## TiZr2GeO8 (#8), (010) biaxial strain, ε = -1.2%
DFT-PBEsol results
remark: doubtful
me*: 7.43 m₀